Calculated properties

1. Fe2Si [P-62m], (10-10) surface, 22.2 Å film: PET-OMat-S (machine-learned potential) surface energy 2.18 J/m²
2. TiMnIrSn [F-43m], (110) surface, 6.5 Å film: PET-OMat-S (machine-learned potential) surface energy 1.48 J/m²
3. NiCuSb2 [P-3m1], (11-20) surface, 4.0 Å film: MACE-MPA-0 (machine-learned potential) (remark: doubtful) surface energy 0.62 J/m²
4. tetragonal ordered Ga0.8Al0.2Sb [I-4, No. 82], (1 0 0) surface plane, 4.8 Å thick: HISS (remark: doubtful: it includes the strain energy of another functional's geometry) surface energy 0.96 J/m²
5. tetragonal BaAg3In [I4mm, No. 107], (1 0 0) surface plane, 5.0 Å thick: MACE-MPA-0 (machine-learned potential) surface energy 0.52 J/m²
6. monoclinic Zr6N5 [C2/m, No. 12], (1 1 0) surface plane, 4.6 Å thick: r²SCAN surface energy 2.27 J/m²
7. NiSe [P63/m], (0001) surface, 5.6 Å film: LDA (remark: doubtful: it includes the strain energy of another functional's geometry) surface energy 0.64 J/m²
8. YFe4Ge2 [P42/mnm], (100) surface, 10.7 Å film: HSE06 (remark: doubtful: it includes the strain energy of another functional's geometry) surface energy 1.78 J/m²